Calculated properties

[DD-r2SCANH with spin-orbit coupling] Cs2Te3 (Cmc21, #36): smallest vertical gap relative to the band gap Eg, both from DD-r2SCANH = 0.04 eV